Calculated properties

At the RPBE level, a slab cut parallel to the (100) plane of NbTiO4 (about 10 Å thick ({110} on the underlying tetragonal axes), with Se for the outermost O) shows a mean density of states in a window of roughly ±0.2 eV centred on EF of 0.478 states/eV per atom, a spin polarization near the Fermi level of 21.33 % and a largest atomic spin magnetic moment of 0.517 μB.
At the r2SCAN meta-GGA level, the (110) surface of CoCu2 (I4/mmm) (6.9 Å film) shows a mean density of states in a window of roughly ±0.2 eV centred on EF of 0.551 states/eV per atom, a spin polarization near the Fermi level of -58.16 % and a largest atomic spin magnetic moment of 1.979 μB.
According to optB86b-vdW, a (1 0 0)-oriented β-tin surface (17.5 Å film) has a mean density of states in a window of roughly ±0.2 eV centred on EF of 0.529 states/eV per atom.
At the DFT-LDA level, ScLa3 (#194) shows a mean density of states in a window of roughly ±0.2 eV centred on EF of 1.445 states/eV per atom.
According to DFT (PBE), a (11-20) slab of beryllium (Be) (#194) (6.8 Å film) has a mean density of states in a window of roughly ±0.2 eV centred on EF of 0.117 states/eV per atom.
At the vdW-DF-C09 level, the (110) surface of Pd (Fm-3m) (21.9 Å film) shows a mean density of states in a window of roughly ±0.2 eV centred on EF of 2.140 states/eV per atom.
According to LDA (VWN), 1T-PtSSe (remark: doubtful) has a mean density of states in a window of roughly ±0.2 eV centred on EF of 0.172 states/eV per atom.
At the PBE+D3(BJ) level, TaAlTe4 (#10) (remark: doubtful: the k-mesh, or the interpolation on it, may be too coarse) shows a mean density of states in a window of roughly ±0.2 eV centred on EF of 0.324 states/eV per atom.
At the DFT (PBEsol) level, AlMnVB2 (#38) shows a mean density of states in a window of roughly ±0.2 eV centred on EF of 0.595 states/eV per atom.
At the r2SCAN meta-GGA level, the (001) surface of lautite (CuAsS) (Pnma) (8.2 Å film) shows a mean density of states in a window of roughly ±0.2 eV centred on EF of 0.542 states/eV per atom.
According to DFT (PBEsol), MoTaS2Se2 (#6) has a mean density of states in a window of roughly ±0.2 eV centred on EF of 0.530 states/eV per atom.
According to DFT (PBEsol), Au3In (Pmmn) has a mean density of states in a window of roughly ±0.2 eV centred on EF of 0.313 states/eV per atom.
At the DFT (PBEsol) level, a slab cut parallel to the (11-20) plane of calcium disilicide (CaSi2) (about 10 Å thick, with Ba for the outermost Ca) shows a mean density of states in a window of roughly ±0.2 eV centred on EF of 0.243 states/eV per atom.
According to DFT (PBE), NbZr (#11) has a mean density of states in a window of roughly ±0.2 eV centred on EF of 1.449 states/eV per atom.
According to DFT (PBE), L21 Ni2MnSi has a mean density of states in a window of roughly ±0.2 eV centred on EF of 0.682 states/eV per atom, a Fermi velocity averaged over the Fermi surface of 3.959 10⁵ m/s, a spin polarization near the Fermi level of -28.84 % and a largest atomic spin magnetic moment of 3.316 μB.
According to r2SCAN meta-GGA, a two-dimensional structure of 2H-tantalum disulfide (1 layer) has a mean density of states in a window of roughly ±0.2 eV centred on EF of 0.724 states/eV per atom.